Computed values

We ran OFR2 on neutral antisite magnesium on the nickel sublattice in Mg₄NiCu₂ in R-3m (28-atom cell, from the pure elements) (remark: doubtful: it includes the strain energy of another functional's geometry) and found that its formation energy E_f is 0.46 eV.